First-principles data

Ba2YFe3O8 in P4/mmm, no. 123 (at T = 300 K) was studied in r2SCAN+U, where its κph ∥ a equals 5.6 W/m-K, its phonon thermal conductivity along b equals 5.6 W/m-K and its c-axis lattice thermal conductivity equals 2.4 W/m-K.

beta-aluminum hydride (at T = 300 K) was studied in r2SCAN meta-GGA, where its 3rd-order/2nd-order force ratio in percent for thermal displacements with classical statistics equals 19, its Γ_4ph as a percentage of Γ_total for heat-carrying phonons equals 5 and its Wigner coherence term as a percentage of total κL equals 1.

Within r2SCAN+SOC, electron carriers in Mg6ZrO8 in Fm-3m, no. 225 is found to have a maximum power factor per unit relaxation time (PF/τ) at 300 K of 9.6 ×10¹⁰ W/(m K² s), a maximum power factor per unit relaxation time (PF/τ) at 600 K of 25 ×10¹⁰ W/(m K² s) and a maximum power factor per unit relaxation time (PF/τ) at 900 K of 39 ×10¹⁰ W/(m K² s).

CuAuF6 in R-3, no. 148 was studied in r2SCAN and HSE06, where its optical permittivity ε_opt equals 7.62, its ε_ionic equals 7.30, its optical index n equals 2.76, its birefringence δ equals 0.170, its below-bandgap Fresnel reflectance equals 0.219 and its electronic polarizability equals 17.1 Å³ per formula unit.

MgNi4O8 in R-3m, no. 166 (at T = 600 K) was studied in r2SCAN+U, where its median phonon MFP for thermal transport equals 28 nm, its thermal-conductivity-weighted median phonon group velocity equals 4.5 km s⁻¹ and its median τ of heat-carrying phonons equals 5.3 ps.

Within HSE06+SOC, p-type transport in ZnBeTe2 in P-4m2, no. 115 is found to have a thermopower S with 1e+18 carriers/cm³ at 600 K of 521 μV K⁻¹, a thermopower S with 1e+19 carriers/cm³ at 600 K of 330 μV K⁻¹, a thermopower S with 1e+20 carriers/cm³ at 600 K of 166 μV K⁻¹ and a thermopower S with 1e+21 carriers/cm³ at 600 K of 56 μV K⁻¹.

Within r2SCAN meta-GGA, Mg2SnO4 in P4122 (at 300 K) is found to have a 3rd-order/2nd-order force ratio in percent for thermal displacements with classical statistics of 15, a Γ_4ph as a percentage of Γ_total for heat-carrying phonons of 2 and a Wigner coherence term as a percentage of total κL of 3.

CaIr2Si2 in I4/mmm, no. 139 was studied in PBEsol+SOC, where its resistivity at 300 K with current parallel to a equals 14 uOhm cm and its ρc(300 K) equals 10 uOhm cm.